Simulation summary

Crystal, Space group, System, Method, Remark, Result, experimental value
Cs2Rb3NaTa2O8, R3, (21-31) surface, r2SCAN meta-GGA, perhaps lowered by a distortion, surface energy per unit area 0.26 J/m², -
LiCuO₂ (lithium copper oxide), #141, -, "r2SCAN+U, harmonic", -, "lowest optical phonon frequency at Γ from r2SCAN+U (negative if imaginary) 198 cm⁻¹; max. phonon frequency at q = 0 (r2SCAN+U, without NAC) 550 cm⁻¹; wavenumber of the softest cell-doubling mode from r²SCAN+U (negative when imaginary) 138 cm⁻¹; largest imaginary phonon frequency (r2SCAN+U, reported as negative, 0 if none) 0 cm⁻¹; maximum phonon frequency (r2SCAN+U) 583 cm⁻¹; average vibrational frequency from r2SCAN with a Hubbard U correction 364 cm⁻¹", -
chalcopyrite cadmium tin arsenide(102) slab, #122, -, r2SCAN+rVV10, -, surface energy per unit area 0.70 J/m², -
IrP2, C2/c, -, r2SCAN meta-GGA, -, ρ 9.19 g/cm3; ΔE vs. competing phases 16 meV atom⁻¹; cohesive energy 5.44 eV/atom, IrP2 (P21/c): density 9.32 g/cm³ (300 K)
MgNb₄Se₈ (magnesium niobium selenide), #216, -, r2SCAN meta-GGA, -, average volume per atom 22.7 A^3/atom, -
half-Heusler NiPbTi, -, "temperature: 300, mass of: Pb, mass: 118.7", "Boltzmann equation in r2SCAN, with Pb's mass set to 118.7", -, "r2SCAN Boltzmann-transport lattice thermal conductivity κ_lat at 300 K, averaged over x, y and z, with the mass of one element artificially changed 13.11 W/(m·K); r2SCAN Boltzmann-transport lattice thermal conductivity κl along the best-conducting direction at 300 K after mass substitution on one element 13.11 W/(m·K); κ_lat along the lowest-conductivity axis (T = 300 K, BTE, r²SCAN, mass of one atomic species changed) 13.11 W/(m·K); lattice thermal conductivity anisotropy κ_max/κ_min at 300 K with one element's mass changed (BTE, r2SCAN) 1.00; orientationally averaged lattice thermal conductivity κl at 300 K with monoisotopic elements and mass substitution on one species (Peierls–Boltzmann equation, r2SCAN) 13.36 W/(m·K); average phonon linewidth-to-frequency ratio at 300 K from the r2SCAN Boltzmann transport equation with the mass of one element modified 0.70 %", -
Ga₄Sb₂SnTe, #121, -, r2SCAN+rVV10, -, formation energy per atom -0.19 eV/atom, -
KNaMg2H2F4, Immm, (010) surface, r2SCAN meta-GGA, -, surface energy per unit area 0.54 J/m², -
Be₂N₈Si₅, #111, -, r2SCAN meta-GGA, -, ρ 3.30 g/cm3; ΔE vs. competing phases 109 meV atom⁻¹; cohesive energy 5.85 eV/atom, -
CoLi₃Mn₄Ni₄Si₄, #215, -, r2SCAN meta-GGA, -, bulk modulus B 145 GPa, -
intermetallic NiZn₂, #63, -, "PBEsol, Reuss's bound at 300 K", -, PBEsol Reuss bulk modulus KR at 300 K 138.4 GPa, -
W2Be2C3, P63/mmc, -, r2SCAN meta-GGA, "only rough, in a semimetal", middle principal plasma frequency normalised by the highest 1, -